With r2SCAN with HSE06 band edges, we obtain for the point defect Cu_{Be} in BeSeO3·H2O (P212121, orthorhombic) a transition level above valence band (-2/-3) of 6.45 eV and a transition level below conduction band (-2/-3) of 0.13 eV.